First-principles data

transition-state theory on rev-vdW-DF2//r²SCAN+rVV10 gives MoCl5 adsorbed on a full inhibitor layer of trimethoxy(propyl)silane (bound by Si(nPr)(OMe)3 + H* → SiC5H13O2* + CH4O; 1.8 per nm²), less one molecule per cell, on TiN(111) with θ(O) = 1 at the next N sites and θ(H) = 1/3 on top of the O (1.62 nm² cell) (remark: not checked against measurements; each molecule is taken to wait as the bound ion; the adsorbed precursor is ionized, so this holds only at about one per cell; with estimated vibrations) a Arrhenius activation energy of molecular desorption (400 °C) of 1.78 eV, a log10 of the rate constant of molecular desorption in s⁻¹ (250 °C) of -0.3, a log10 of the rate constant of molecular desorption in s⁻¹ (400 °C) of 3.5 and a log10 of the rate constant of molecular desorption in s⁻¹ (550 °C) of 5.9.

transition-state theory on r²SCAN+rVV10 gives tetrakis(dimethylamido)hafnium adsorbed on a full inhibitor layer of 1,3-dimethylimidazol-2-ylidene (bound by IMe → C5H7N2* + ½ H2; 3.4 per nm²), less one molecule per cell, on clean tungsten (110) surface (1.48 nm² cell) (remark: not checked against measurements; with estimated vibrations) a Arrhenius activation energy of molecular desorption (250 °C) of 0.92 eV, a log10 of the prefactor of molecular desorption in s⁻¹ (250 °C) of 19.1, a log10 of the rate constant of molecular desorption in s⁻¹ (150 °C) of 8.1, a log10 of the rate constant of molecular desorption in s⁻¹ (250 °C) of 10.2 and a log10 of the rate constant of molecular desorption in s⁻¹ (350 °C) of 11.6.

transition-state theory on optB88-vdW//r²SCAN+rVV10 predicts that (ethylcyclopentadienyl)(pyrrolyl)ruthenium adsorbed on amorphous HfO$_2$ film surface with an areal OH density of 6.7/nm² (1.19 nm² cell) (remark: not checked against measurements; one patch of a glass that a learned potential made) has a Arrhenius activation energy of molecular desorption (250 °C) of 1.84 eV, a log10 of the rate constant of molecular desorption in s⁻¹ (150 °C) of -3.3, a log10 of the rate constant of molecular desorption in s⁻¹ (250 °C) of 0.9, a log10 of the rate constant of molecular desorption in s⁻¹ (350 °C) of 3.8 and a log10 of the rate constant of molecular desorption in s⁻¹ (450 °C) of 5.8.

transition-state theory on r²SCAN+rVV10 gives triethylaluminium adsorbed on a full inhibitor layer of (dimethylamino)trimethylsilane (bound by SiMe3(NMe2) → SiC5H14N* + ½ H2; 1.9 per nm²) on clean ruthenium (0001) surface (1.57 nm² cell) (remark: not checked against measurements; the inhibitors move aside, over an unknown barrier; with estimated vibrations) a Arrhenius activation energy of molecular desorption (250 °C) of 0.93 eV, a log10 of the prefactor of molecular desorption in s⁻¹ (250 °C) of 19.9, a log10 of the rate constant of molecular desorption in s⁻¹ (150 °C) of 8.8, a log10 of the rate constant of molecular desorption in s⁻¹ (250 °C) of 11.0 and a log10 of the rate constant of molecular desorption in s⁻¹ (350 °C) of 12.4.

transition-state theory on r²SCAN+rVV10 gives Mo(C6H6)2 adsorbed on bare C54-phase TiSi$_2$(001) (1.57 nm² cell) (remark: not checked against measurements; a lower, reacted state exists; a structure isn't fully relaxed; the slab has a lower form) a Arrhenius activation energy of molecular desorption (250 °C) of 0.83 eV, a log10 of the prefactor of molecular desorption in s⁻¹ (250 °C) of 16.1, a log10 of the rate constant of molecular desorption in s⁻¹ (150 °C) of 6.1, a log10 of the rate constant of molecular desorption in s⁻¹ (250 °C) of 8.1, a log10 of the rate constant of molecular desorption in s⁻¹ (350 °C) of 9.3 and a log10 of the rate constant of molecular desorption in s⁻¹ (450 °C) of 10.2.

transition-state theory on optB88-vdW//r²SCAN+rVV10 gives bis(cyclopentadienyl)dihydridomolybdenum adsorbed on a full inhibitor layer of acetic acid (bound by AcOH + OH* → C2H3O2* + H2O; 5.4 per nm²) on amorphous Al$_2$O$_3$ film surface with an areal OH density of 7.2/nm² (1.11 nm² cell) (remark: not checked against measurements; one patch of a glass that a learned potential made; the reference layer relaxed to a lower form; the slab has a lower form; with estimated vibrations) a Arrhenius activation energy of molecular desorption (250 °C) of 0.67 eV, a log10 of the rate constant of molecular desorption in s⁻¹ (150 °C) of 9.0, a log10 of the rate constant of molecular desorption in s⁻¹ (250 °C) of 10.5 and a log10 of the rate constant of molecular desorption in s⁻¹ (350 °C) of 11.6.

transition-state theory on r²SCAN+rVV10 gives HfCl4 adsorbed on amorphous MoO$_3$, OH coverage 4.1 nm⁻² (native MoOx model) (1.46 nm² cell) (remark: not checked against measurements; one patch of a glass that a learned potential made) a Arrhenius activation energy of molecular desorption (250 °C) of 1.03 eV, a log10 of the prefactor of molecular desorption in s⁻¹ (250 °C) of 17.3, a log10 of the rate constant of molecular desorption in s⁻¹ (150 °C) of 5.0, a log10 of the rate constant of molecular desorption in s⁻¹ (250 °C) of 7.4, a log10 of the rate constant of molecular desorption in s⁻¹ (350 °C) of 8.9 and a log10 of the rate constant of molecular desorption in s⁻¹ (450 °C) of 10.1.

transition-state theory on optB88-vdW//r²SCAN+rVV10 gives HfCl4 adsorbed on a full inhibitor layer of trichloro(propyl)silane (bound by Si(nPr)Cl3 + H* → SiC3H7Cl2* + HCl; 2.6 per nm²) on amorphous Si$_3$N$_4$ with surface densities of 4.3 NH$_2$ and 4.3 NH per nm² (1.16 nm² cell) (remark: not checked against measurements; one patch of a glass that a learned potential made; the slab has a lower form; with estimated vibrations) a Arrhenius activation energy of molecular desorption (250 °C) of 0.81 eV, a log10 of the rate constant of molecular desorption in s⁻¹ (150 °C) of 9.2, a log10 of the rate constant of molecular desorption in s⁻¹ (250 °C) of 11.0 and a log10 of the rate constant of molecular desorption in s⁻¹ (350 °C) of 12.3.